DFT (PBEsol) gives AlYO3 (I4/mcm, no. 140) an effective mass of electrons of 0.63 m0.
PBE+U predicts that Ti3SnPb2O9 (P-3m1, no. 164) (remark: doubtful) has an effective mass of electrons of 0.74 m0.
DFT (PBEsol) predicts that Al4As3Sb (Cm, no. 8) ((010) in-plane biaxial strain of +0.5%) has an effective mass of electrons of 0.10 m0.
r2SCAN meta-GGA predicts that Cd2ZnSeTe2 (Imm2) (+3% biaxial strain in the (100) plane, other dimensions held) has an effective mass of electrons of 0.08 m0.
DFT-LDA gives Ga3AlN4 (P-43m, no. 215) (in the Sc3AlN4 lattice) an effective mass of electrons of 0.12 m0.
DFT (PBEsol) gives NbTaNa2O6 (P4/m, no. 83) an effective mass of electrons of 0.41 m0.
PBE+D3 predicts that K2Si2O5 (I41/a, no. 88) ((110) in-plane biaxial strain of +1%) has an effective mass of electrons of 0.51 m0.
rVV10 predicts that SnCl4 (P2/c, no. 13) has an effective mass of electrons of 0.59 m0.